Within r2SCAN+rVV10, CaTiO3(010) on TiO2(112) [I4_1/amd] is found to have a work of separation of 1.65 J m⁻², a shortest interatomic distance across the interface of 1.86 Å and an interface dipole Δ of -0.997 eV.
Within r2SCAN+rVV10, LaOI/ZrS2 bilayer is found to have a binding energy per unit area of 11.4 meV/Å^2, an interfacial distance of 3.53 Å and an interface dipole Δ of -0.106 eV.
the Ag(110)/PrScO3(001) interface was studied in r2SCAN+rVV10 with HSE06 band edges (remark: this method failed a lab check: a barrier's change between two metals on one substrate; 4f levels left out), where its electron Schottky barrier equals 3.36 eV and its hole Schottky barrier equals 2.70 eV.
Within a dielectric-dependent hybrid + SOC, the β-Al0.75In0.25GaO3/β-Al0.75Ga1.25O3 heterojunction on β-Al0.75Ga1.25O3(010) (remark: this method failed a lab check: barrier for holes) is found to have a valence-band offset (β-Al0.75In0.25GaO3 minus β-Al0.75Ga1.25O3) of 0.0351 eV.
Sb2Se3(100) on LaTaO4(100) was studied in r2SCAN+rVV10, where its work of separation equals 0.356 J m⁻², its shortest interatomic distance across the interface equals 2.07 Å and its interface dipole Δ equals 0.597 eV.
Ti2AlN(0001) on Er2O2Se(0001) was studied in r2SCAN+rVV10, where its shortest interatomic distance across the interface equals 2.04 Å and its interface dipole Δ equals 2.53 eV.
Within r2SCAN+rVV10 with HSE06 band edges, single-layer TiS3 on a CoSi2(111) electrode (remark: this method failed a lab check: a barrier's change between two contacts, against spectra) is found to have an electron Schottky barrier of 0.281 eV and a hole Schottky barrier of 0.835 eV.
P(010) on Ge(110) was studied in r2SCAN+rVV10, where its work of separation equals 0.479 J m⁻², its shortest interatomic distance across the interface equals 2.43 Å and its interface dipole Δ equals 0.181 eV.
Dy2O3(110) on AlInAs2(112) [zincblende (110)] was studied in r2SCAN+rVV10, where its work of separation equals 0.888 J m⁻², its shortest interatomic distance across the interface equals 1.77 Å and its interface dipole Δ equals -1.84 eV.
Within a dielectric-dependent hybrid + SOC, KTaO3/AgTa0.5Nb0.5O3 on KTaO3(001) is found to have a valence-band offset (KTaO3 minus AgTa0.5Nb0.5O3) of -0.749 eV, a calculated energy gap of KTaO3 of 3.77 eV and a calculated energy gap of AgTa0.5Nb0.5O3 of 2.68 eV.
Within r2SCAN+rVV10, the Ru(0001)/orthorhombic perovskite-structured NaTaO3(010) interface is found to have a film–substrate separation of 2.12 Å.
F-43m BeTe(110) on F-43m BP(110) was studied in r2SCAN+rVV10 with HSE06 band edges, where its valence-band offset (BeTe minus BP) equals -0.308 eV and its conduction-band offset (BeTe minus BP) equals 0.126 eV.